Calculated properties

crystal  space group  theory  largest spin magnetic moment in an atom-centered sphere [Bohr magnetons]
MnRh4ZnGa2  P4/mmm  r2SCAN  3.87